Simulation summary

Calculations on a Pd-on-Ag substitution (site 2 of 3) in Ag5Cu3 in #166 (substituted fraction x = 1/20) with r2SCAN+SOC yield a DOS within ~0.4 eV of EF of 0.267 states/eV per atom. With PBEsol, we obtain for a Ti-on-Y substitution (next to 6 Se) in Y4Se3S in #221 (substituted fraction x = 1/16) (remark: doubtful: the average over energy may be far from the value at the Fermi level itself, and can even change the other way) a DOS within ~0.4 eV of EF of 0.537 states/eV per atom. With PBEsol, we obtain for a Sb-on-Y substitution in YB6 (yttrium hexaboride) in #221 (substituted fraction x = 1/8) a DOS within ~0.4 eV of EF of 0.192 states/eV per atom. With PBEsol, we obtain for Sn substituting for Bi in Gd6FeBi2 in P-62m (1 in 6) (remark: doubtful) a DOS within ~0.4 eV of EF of 2.181 states/eV per atom, a spin polarization around the Fermi energy of -49.11 %, a total magnetic moment per cell of 131.8 Bohr magnetons and a largest local spin magnetic moment μ_spin of 7.315 Bohr magnetons. Calculations on a Mo-on-W substitution in MnWN2 in #194 (substituted fraction x = 1/8) with PBEsol yield a DOS within ~0.4 eV of EF of 0.432 states/eV per atom, a spin polarization around the Fermi energy of -6.51 %, a total magnetic moment per cell of 19.46 Bohr magnetons and a largest local spin magnetic moment μ_spin of 2.236 Bohr magnetons. Calculations on a Sr-on-La substitution in La2IrRh3Ga4 in #21 (substituted fraction x = 1/6) with PBEsol yield a DOS within ~0.4 eV of EF of 0.487 states/eV per atom. With TASK, we obtain for a neutral N interstitial in Ir3B2 in Fdd2 (30-atom cell) a DOS within ~0.4 eV of EF of 0.417 states/eV per atom. Calculations on Ga substituting for In in Sc2InSe in R-3m (1 in 7) with r2SCAN+SOC yield a DOS within ~0.4 eV of EF of 0.461 states/eV per atom. Calculations on a neutral Nb-on-W antisite (next to 4 V and 4 W) in NbVW2 in F-43m (32-atom cell) with r²SCAN yield a DOS within ~0.4 eV of EF of 0.892 states/eV per atom. With PBEsol, we obtain for a neutral As-on-Bi antisite defect in Bi2AsSe in #166 (calculated in a cell of 28 atoms) a DOS within ~0.4 eV of EF of 0.473 states/eV per atom. With HLE17, we obtain for KAg3Cl6 in #65 a DOS within ~0.4 eV of EF of 0.414 states/eV per atom. Calculations on a neutral H-site vacancy in CeRuSiH in #129 (calculated in a cell of 32 atoms) with PBEsol yield a DOS within ~0.4 eV of EF of 1.837 states/eV per atom, a spin polarization around the Fermi energy of 30.42 %, a total magnetic moment per cell of 3.688 Bohr magnetons and a largest local spin magnetic moment μ_spin of 0.341 Bohr magnetons. With BEEF-vdW, we obtain for an Ag-on-Pt substitution (14-fold site) in CaSc2Pt3 in #123 (substituted fraction x = 1/12) a DOS within ~0.4 eV of EF of 0.564 states/eV per atom. Calculations on ZrCo3Si2 in #191 with r²SCAN yield a DOS within ~0.4 eV of EF of 0.561 states/eV per atom. With PBEsol, we obtain for a Nb-on-Ti substitution in TiWSi in #62 (substituted fraction x = 1/8) a DOS within ~0.4 eV of EF of 0.499 states/eV per atom. With rVV10, we obtain for a N-on-S substitution (site 2 of 7) in Hf2Nb2S7Te in #8 (substituted fraction x = 1/14) a DOS within ~0.4 eV of EF of 0.429 states/eV per atom. Calculations on Sr2PdZnAl6 in R-3 with AM05 yield a DOS within ~0.4 eV of EF of 0.294 states/eV per atom. Calculations on a Ta-on-W substitution in MgWRh2 in #123 (substituted fraction x = 1/8) with HSE06 yield a DOS within ~0.4 eV of EF of 0.418 states/eV per atom. With LAK, we obtain for Hf2RuAl3 in R-3m a DOS within ~0.4 eV of EF of 0.668 states/eV per atom. Calculations on a neutral Ni-on-Rh antisite defect in Ba2RhNi in #160 (calculated in a cell of 28 atoms) with r2SCAN+rVV10 yield a DOS within ~0.4 eV of EF of 0.712 states/eV per atom, a spin polarization around the Fermi energy of -3.87 %, a total magnetic moment per cell of 4.808 Bohr magnetons and a largest local spin magnetic moment μ_spin of 0.109 Bohr magnetons. With HSE06, we obtain for a Ti-on-Sb substitution in CuSbF6 (copper(I) hexafluoroantimonate) in #225 (substituted fraction x = 1/4) a DOS within ~0.4 eV of EF of 0.135 states/eV per atom, a spin polarization around the Fermi energy of -94.31 %, a total magnetic moment per cell of 1 Bohr magnetons and a largest local spin magnetic moment μ_spin of 0.330 Bohr magnetons. Calculations on a neutral Al-on-Rh antisite defect in RuRhAl2 in #225 (calculated in a cell of 32 atoms) with HSE06 (remark: doubtful) yield a DOS within ~0.4 eV of EF of 0.169 states/eV per atom. With PBEsol+SOC, we obtain for Ga substituting for Co in C15 TiCo2 in Fd-3m (25% Ga) (remark: doubtful: the average over energy may be far from the value at the Fermi level itself, and can even change the other way) a DOS within ~0.4 eV of EF of 1.280 states/eV per atom. With HISS, we obtain for Sr2PdCuAs2 in #187 (remark: doubtful) a DOS within ~0.4 eV of EF of 0.184 states/eV per atom.